Task: estimate the HSE06 result for a Mg–vacancy defect pair (MgB–VN) in hexagonal BN (at the measured lattice, charge +1, spin 1/2, about Cs symmetry, nucleus: B with 3 N at 1.42 to 1.44 Å, 1.42 Å from the atom with the most spin, mean of 2 alike).
Answer: C_Q(¹¹B) 3.78 MHz, asymmetry parameter η 0.09, net spin within the atom's Voronoi cell 0.001 electrons, net s-electron spin within the atom's projector augmented-wave sphere -0.002 electrons and spin-up minus spin-down p occupation in the atom's PAW sphere -0.004 electrons